compound & system & functional & remark & result \\
\hline
reaction Mo((CH3)3CN)2(C2H5)Cl* + H* → Mo((CH3)3CN)2Cl* + C2H6* on Mo(110) & - & harmonic transition-state theory on optB88-vdW//rev-vdW-DF2 & the same calculation in rev-vdW-DF2 missed its lab check on barriers; a bond is so stretched that an adsorbate may be little more than its pieces; the barrier may be far too high, as the path may not begin at the reactant's lowest pose & log10 of the forward rate constant in s⁻¹ (200 °C, per site at unit coverages) 0.3; log10 of the forward rate constant in s⁻¹ (300 °C, per site at unit coverages) 2.5; log10 of the forward rate constant in s⁻¹ (400 °C, per site at unit coverages) 4.0 \\
SiHCH$_2$CHCH$_2$* → CH$_2$CHCH$_2$* + SiH* step on Si-terminated RhSi(011), MnP prototype, with b < a < c & - & harmonic transition-state theory on r2SCAN+rVV10//rev-vdW-DF2 & the same calculation in rev-vdW-DF2 missed its lab check on barriers & log10 of the forward rate constant in s⁻¹ (200 °C) 9.0; log10 of the forward rate constant in s⁻¹ (300 °C) 10.0; log10 of the forward rate constant in s⁻¹ (400 °C) 10.7; log10 of the backward rate constant in s⁻¹ (300 °C, per site at unit coverages) 11.3 \\
AlClF(a) → AlCl(a) + F(a) on the Al-terminated (110) face of Al$_3$Ta & - & harmonic transition-state theory on RPBE//rev-vdW-DF2 & - & log10 of the forward rate constant in s⁻¹ (200 °C) 6.3; log10 of the forward rate constant in s⁻¹ (300 °C) 7.5; log10 of the forward rate constant in s⁻¹ (400 °C) 8.3; log10 of the backward rate constant in s⁻¹ (300 °C, per site at unit coverages) 12.9 \\
the reaction Cu(CH3C(O)CHC(CH2)O)* → Cu* + CH3C(O)CHC(CH2)O* on Cu(111) & - & harmonic transition-state theory on rev-vdW-DF2 & this method missed its lab check on barriers & log10 of the forward rate constant in s⁻¹ (200 °C) 6.5; log10 of the forward rate constant in s⁻¹ (300 °C) 7.6; log10 of the forward rate constant in s⁻¹ (400 °C) 8.4; log10 of the backward rate constant in s⁻¹ (300 °C, per site at unit coverages) 11.1 \\
the reaction RuO3(OH)* → RuO3* + OH* on Al-terminated RuAl(100) & - & harmonic transition-state theory on optB88-vdW//rev-vdW-DF2 & the same calculation in rev-vdW-DF2 missed its lab check on barriers & log10 of the forward rate constant in s⁻¹ (200 °C) 9.7; log10 of the forward rate constant in s⁻¹ (300 °C) 10.3; log10 of the forward rate constant in s⁻¹ (400 °C) 10.8; log10 of the backward rate constant in s⁻¹ (300 °C, per site at unit coverages) 10.0 \\
the reaction CH3CHC(CH)CHCHCH* → CHCHCHCCH* + CH3CH* on Si-terminated CoSi2(111) & - & harmonic transition-state theory on RPBE//rev-vdW-DF2 & - & log10 of the forward rate constant in s⁻¹ (200 °C) 3.5; log10 of the forward rate constant in s⁻¹ (300 °C) 5.2; log10 of the forward rate constant in s⁻¹ (400 °C) 6.5; log10 of the backward rate constant in s⁻¹ (300 °C, per site at unit coverages) 3.3 \\
the reaction CHCC* → CH* + C2* on Al/Rh-terminated RhAl(110) & - & harmonic transition-state theory on RPBE//rev-vdW-DF2 & - & log10 of the forward rate constant in s⁻¹ (200 °C) -0.8; log10 of the forward rate constant in s⁻¹ (300 °C) 1.6; log10 of the forward rate constant in s⁻¹ (400 °C) 3.3; log10 of the backward rate constant in s⁻¹ (300 °C, per site at unit coverages) 3.9 \\
reaction Ti(N(CH3)2)2Cl* → Ti(N(CH3)2)2* + Cl* on Al-terminated γ-TiAl(110) & - & harmonic transition-state theory on RPBE//rev-vdW-DF2 & may include the slab's own magnetism & log10 of the forward rate constant in s⁻¹ (200 °C) 8.9; log10 of the forward rate constant in s⁻¹ (300 °C) 9.7; log10 of the forward rate constant in s⁻¹ (400 °C) 10.2; log10 of the backward rate constant in s⁻¹ (300 °C, per site at unit coverages) 12.1 \\
the reaction CH3C(O)NCH* → CH3C(O)NC* + H* on Ru(0001) & - & harmonic transition-state theory on RPBE//rev-vdW-DF2 & - & log10 of the forward rate constant in s⁻¹ (200 °C) 10.8; log10 of the forward rate constant in s⁻¹ (300 °C) 11.4; log10 of the forward rate constant in s⁻¹ (400 °C) 11.7; log10 of the backward rate constant in s⁻¹ (300 °C, per site at unit coverages) 6.1 \\
the reaction NBN* → BN* + N* on Ir(211) & - & harmonic transition-state theory on optB88-vdW//rev-vdW-DF2 & the same calculation in rev-vdW-DF2 missed its lab check on barriers; the barrier may be too low, as DFT didn't follow the whole path & log10 of the forward rate constant in s⁻¹ (200 °C) 6.7; log10 of the forward rate constant in s⁻¹ (300 °C) 7.8; log10 of the forward rate constant in s⁻¹ (400 °C) 8.6; log10 of the backward rate constant in s⁻¹ (300 °C, per site at unit coverages) -1.4 \\
the reaction Mo(HBr)NBr* → MoNBr* + HBr* on Mo/N-terminated β-Mo2N(001) & - & harmonic transition-state theory on rev-vdW-DF2 & this method missed its lab check on barriers & log10 of the forward rate constant in s⁻¹ (200 °C) 10.2; log10 of the forward rate constant in s⁻¹ (300 °C) 10.6; log10 of the forward rate constant in s⁻¹ (400 °C) 10.9; log10 of the backward rate constant in s⁻¹ (300 °C, per site at unit coverages) 8.7 \\
the reaction SiClN(C(CH3)(NCH3))(CH3)* → Me-amd* + SiCl* on Si-terminated IrSi(011) (axes b < a < c) & Me-amd: N,N'-dimethylacetamidinate & harmonic transition-state theory on RPBE//rev-vdW-DF2 & - & log10 of the forward rate constant in s⁻¹ (200 °C) 1.1; log10 of the forward rate constant in s⁻¹ (300 °C) 3.1; log10 of the forward rate constant in s⁻¹ (400 °C) 4.5; log10 of the backward rate constant in s⁻¹ (300 °C, per site at unit coverages) 4.2 \\
reaction H2* → 2 H* on Si-terminated tetragonal MoSi2(112) precovered with 16.9 F per nm² & slab cell with a surface area of 1.24 nm² & harmonic transition-state theory on RPBE//rev-vdW-DF2 & the surface itself rearranges; the barrier may be too high, as the path starts above the reactants' lowest state; the layer rearranges into a higher form than its reference, and a lower one may exist; may include a further rebuilding of the surface; the saddle is mainly another motion than the bond's breaking & log10 of the forward rate constant in s⁻¹ (200 °C) -4.7; log10 of the forward rate constant in s⁻¹ (300 °C) -2.0; log10 of the forward rate constant in s⁻¹ (400 °C) -0.1; log10 of the backward rate constant in s⁻¹ (300 °C, per site at unit coverages) 1.7 \\
reaction Ru(CH3C(O)CC(CH3)O)(acac)* → Ru(acac)* + CH3C(O)CC(CH3)O* on Ru/Si-terminated CsCl-type RuSi(110) & acac: acetylacetonate & harmonic transition-state theory on r2SCAN+rVV10//rev-vdW-DF2 & the same calculation in rev-vdW-DF2 missed its lab check on barriers; the saddle has no imaginary mode on a rigid slab & log10 of the forward rate constant in s⁻¹ (200 °C) 2.0; log10 of the forward rate constant in s⁻¹ (300 °C) 4.1; log10 of the forward rate constant in s⁻¹ (400 °C) 5.6; log10 of the backward rate constant in s⁻¹ (300 °C, per site at unit coverages) 3.8 \\
the reaction N2* → 2 N* on Co/Si-terminated CoSi(100) & - & harmonic transition-state theory on RPBE//rev-vdW-DF2 & - & log10 of the forward rate constant in s⁻¹ (200 °C) -19.9; log10 of the forward rate constant in s⁻¹ (300 °C) -14.4; log10 of the forward rate constant in s⁻¹ (400 °C) -10.5; log10 of the backward rate constant in s⁻¹ (300 °C, per site at unit coverages) -1.9; log10 of the reaction probability per collision from the gas (300 °C) -25.0 \\
SiBrI(a) → SiI(a) + Br(a) on the Si-terminated (10-12) face of TaSi$_2$ & - & harmonic transition-state theory on RPBE//rev-vdW-DF2 & - & log10 of the forward rate constant in s⁻¹ (200 °C) 10.3; log10 of the forward rate constant in s⁻¹ (300 °C) 10.7; log10 of the forward rate constant in s⁻¹ (400 °C) 11.0; log10 of the backward rate constant in s⁻¹ (300 °C, per site at unit coverages) 4.5 \\
reaction Cu(hfac)(vtms)* → Cu(CF3C(O)CC(CF3)O)(vtms)* + H* on Al-terminated θ-CuAl2(001) & hfac: hexafluoroacetylacetonate, vtms: vinyltrimethylsilane, SiC5H12 & harmonic transition-state theory on r2SCAN+rVV10//rev-vdW-DF2 & the same calculation in rev-vdW-DF2 missed its lab check on barriers; it probably has a faster way to split & log10 of the forward rate constant in s⁻¹ (200 °C) -3.2; log10 of the forward rate constant in s⁻¹ (300 °C) -0.4; log10 of the forward rate constant in s⁻¹ (400 °C) 1.6; log10 of the backward rate constant in s⁻¹ (300 °C, per site at unit coverages) 3.0; log10 of the reaction probability per collision from the gas (300 °C) 0.0 \\
reaction dmap* → CH3CHCH2N(CH3)CH3* + O* on Ni/Si-terminated NiSi(111) & dmap: 1-dimethylamino-2-propoxide & harmonic transition-state theory on r2SCAN+rVV10//rev-vdW-DF2 & the same calculation in rev-vdW-DF2 missed its lab check on barriers; further bonds break past the saddle & log10 of the forward rate constant in s⁻¹ (200 °C) 2.7; log10 of the forward rate constant in s⁻¹ (300 °C) 4.6; log10 of the forward rate constant in s⁻¹ (400 °C) 5.9; log10 of the backward rate constant in s⁻¹ (300 °C, per site at unit coverages) -7.4 \\
*Ti(C$_2$H$_5$)(CH$_3$)Cl$_2$ → *Ti(CH$_3$)Cl$_2$ + *C$_2$H$_5$ on the Al-terminated (110) facet of Al$_3$Ti & - & harmonic transition-state theory on RPBE//rev-vdW-DF2 & - & log10 of the forward rate constant in s⁻¹ (200 °C) 9.5; log10 of the forward rate constant in s⁻¹ (300 °C) 10.3; log10 of the forward rate constant in s⁻¹ (400 °C) 10.9; log10 of the backward rate constant in s⁻¹ (300 °C, per site at unit coverages) 8.5 \\
CH₃CH₂C(C)(O)CHCHC* → CH₃CH₂C(O)CHCHC* + C* on Rh(211) & - & harmonic transition-state theory on optB88-vdW//rev-vdW-DF2 & the same calculation in rev-vdW-DF2 missed its lab check on barriers & log10 of the forward rate constant in s⁻¹ (200 °C) 4.7; log10 of the forward rate constant in s⁻¹ (300 °C) 6.2; log10 of the forward rate constant in s⁻¹ (400 °C) 7.3; log10 of the backward rate constant in s⁻¹ (300 °C, per site at unit coverages) 1.8 \\
SiF(CH$_3$)$_2$* → Si(CH$_3$)$_2$* + F* on W(110) & - & harmonic transition-state theory on RPBE//rev-vdW-DF2 & - & log10 of the forward rate constant in s⁻¹ (200 °C) 8.4; log10 of the forward rate constant in s⁻¹ (300 °C) 9.2; log10 of the forward rate constant in s⁻¹ (400 °C) 9.8; log10 of the backward rate constant in s⁻¹ (300 °C, per site at unit coverages) 9.6 \\
surface step AlH(acac)* → AlH* + acac* on the Co(0001) surface & acac: acetylacetonate & harmonic transition-state theory on optB88-vdW//rev-vdW-DF2 & the same calculation in rev-vdW-DF2 missed its lab check on barriers & log10 of the forward rate constant in s⁻¹ (200 °C) -5.2; log10 of the forward rate constant in s⁻¹ (300 °C) -2.4; log10 of the forward rate constant in s⁻¹ (400 °C) -0.3; log10 of the backward rate constant in s⁻¹ (300 °C, per site at unit coverages) 10.8 \\
Ti(NH$_2$)F$_3$* dissociation to Ti(NH$_2$)F$_2$* + F* on the TiN(100) surface exposing both N and Ti & - & harmonic transition-state theory on rev-vdW-DF2 & this method missed its lab check on barriers & log10 of the forward rate constant in s⁻¹ (200 °C) -6.5; log10 of the forward rate constant in s⁻¹ (300 °C) -3.0; log10 of the forward rate constant in s⁻¹ (400 °C) -0.5; log10 of the backward rate constant in s⁻¹ (300 °C, per site at unit coverages) 7.2 \\
the reaction HCO* → CO* + H* on Ni(111) & - & harmonic transition-state theory on optB88-vdW//rev-vdW-DF2 & the same calculation in rev-vdW-DF2 missed its lab check on barriers & log10 of the forward rate constant in s⁻¹ (200 °C) 10.9; log10 of the forward rate constant in s⁻¹ (300 °C) 11.3; log10 of the forward rate constant in s⁻¹ (400 °C) 11.6; log10 of the backward rate constant in s⁻¹ (300 °C, per site at unit coverages) -0.2 \\
decomposition of adsorbed CH$_3$NH to adsorbed CH$_3$N and adsorbed H on the nitrogen-terminated (10-11) face of ε-TaN & - & harmonic transition-state theory on rev-vdW-DF2 & this method missed its lab check on barriers & log10 of the forward rate constant in s⁻¹ (200 °C) 6.4; log10 of the forward rate constant in s⁻¹ (300 °C) 7.6; log10 of the forward rate constant in s⁻¹ (400 °C) 8.5; log10 of the backward rate constant in s⁻¹ (300 °C, per site at unit coverages) -0.1 \\
SiClF$_3$(ads) → SiF$_3$(ads) + Cl(ads) on Si-terminated PtSi(011) (axes b < a < c) & - & harmonic transition-state theory on rev-vdW-DF2 & this method missed its lab check on barriers & log10 of the forward rate constant in s⁻¹ (200 °C) 6.5; log10 of the forward rate constant in s⁻¹ (300 °C) 7.5; log10 of the forward rate constant in s⁻¹ (400 °C) 8.1; log10 of the backward rate constant in s⁻¹ (300 °C, per site at unit coverages) -3.7; log10 of the reaction probability per collision from the gas (300 °C) -6.2 \\